{"compound": "W2TeO9", "space_group": "Cmmm", "system": "at 2.5 gigapascals", "method": "GGA-PBE", "unit-cell parameter a [Å]": 7.411, "b-axis lattice constant [Å]": 12.71, "c-axis length [Å]": 3.815, "ρ [g cm⁻³]": 5.909, "⟨d_NN⟩ [Å]": 1.909, "distance from oxygen to the closest atom in its first coordination shell [Å]": 1.907}
{"compound": "Pb2SSe", "space_group": "P4/mmm", "method": "LDA", "unit-cell parameter a [Å]": 4.203, "c-axis length [Å]": 5.940, "ρ [g cm⁻³]": 8.315, "⟨d_NN⟩ [Å]": 2.970, "distance from selenium to the closest atom in its first coordination shell [Å]": 2.970, "maximum first-shell Se–neighbour separation r_max [Å]": 2.972}
{"compound": "NbWN2Cl2", "space_group": "Cm", "system": "(100) in-plane biaxial strain of +1.2%", "method": "PBE+D3(BJ)", "unit-cell parameter a [Å]": 11.17, "b-axis lattice constant [Å]": 3.113, "c-axis length [Å]": 5.398, "ρ [g cm⁻³]": 6.727, "⟨d_NN⟩ [Å]": 2.190, "distance from tungsten to the closest atom in its first coordination shell [Å]": 1.978}
{"compound": "Zr5CoSb9", "space_group": "P4/n", "method": "GGA-PBE", "unit-cell parameter a [Å]": 8.905, "c-axis length [Å]": 8.784}
{"compound": "Sc2GaIn3N6", "space_group": "Cm", "method": "GGA-PBEsol", "unit-cell parameter a [Å]": 14.02, "b-axis lattice constant [Å]": 3.223, "c-axis length [Å]": 6.374, "ρ [g cm⁻³]": 6.980, "⟨d_NN⟩ [Å]": 2.206, "interaxial angle β in the conventional cell [degrees]": 103.6}
{"compound": "VCrH", "space_group": "Cm", "method": "GGA-PBE", "unit-cell parameter a [Å]": 4.335, "b-axis lattice constant [Å]": 2.879, "c-axis length [Å]": 4.375, "ρ [g cm⁻³]": 6.376, "⟨d_NN⟩ [Å]": 1.783, "interaxial angle β in the conventional cell [degrees]": 97.43}
{"compound": "CrFeO3", "space_group": "R32", "system": "(11-20) in-plane biaxial strain of +0.75%", "method": "GGA-PBE", "unit-cell parameter a [Å]": 5.040, "c-axis length [Å]": 13.77, "ρ [g cm⁻³]": 5.163, "⟨d_NN⟩ [Å]": 1.955, "distance from chromium to the closest atom in its first coordination shell [Å]": 1.949, "maximum first-shell Cr–neighbour separation r_max [Å]": 2.041, "experiment": "unstrained CrFeO3 (R-3c): density 5 g/cm³"}
{"compound": "gallium vanadate", "space_group": "Pmc2_1", "system": "(001) in-plane biaxial strain of -1%", "method": "GGA-PBE", "unit-cell parameter a [Å]": 2.855, "b-axis lattice constant [Å]": 4.844, "c-axis length [Å]": 9.854, "ρ [g cm⁻³]": 4.501, "⟨d_NN⟩ [Å]": 1.870, "distance from oxygen to the closest atom in its first coordination shell [Å]": 1.811}
{"compound": "PtPdSi", "space_group": "Pm", "system": "+1.5% biaxial strain in the (001) plane", "method": "GGA-PBEsol", "unit-cell parameter a [Å]": 6.483, "b-axis lattice constant [Å]": 3.573, "c-axis length [Å]": 6.403, "ρ [g cm⁻³]": 12.81, "⟨d_NN⟩ [Å]": 2.431, "distance from platinum to the closest atom in its first coordination shell [Å]": 2.367}
{"compound": "Ga2PN", "space_group": "P-4m2", "system": "at 8 gigapascals", "method": "GGA-PBE", "unit-cell parameter a [Å]": 3.494, "c-axis length [Å]": 4.904, "ρ [g cm⁻³]": 5.116, "⟨d_NN⟩ [Å]": 2.081, "distance from gallium to the closest atom in its first coordination shell [Å]": 2.020, "maximum first-shell Ga–neighbour separation r_max [Å]": 2.262}
{"compound": "MnCoPdNi", "space_group": "Pmm2", "method": "GGA-PBEsol", "unit-cell parameter a [Å]": 2.630, "b-axis lattice constant [Å]": 3.562, "c-axis length [Å]": 5.199, "ρ [g cm⁻³]": 9.512, "⟨d_NN⟩ [Å]": 2.460, "distance from manganese to the closest atom in its first coordination shell [Å]": 2.412}
{"compound": "Ti2ZrSnO8", "space_group": "I-4", "system": "-1.2% axial strain in the [001] direction", "method": "GGA-PBEsol", "unit-cell parameter a [Å]": 4.942, "c-axis length [Å]": 10.39, "ρ [g cm⁻³]": 5.675, "⟨d_NN⟩ [Å]": 1.896, "distance from titanium to the closest atom in its first coordination shell [Å]": 1.846, "maximum first-shell Ti–neighbour separation r_max [Å]": 1.860}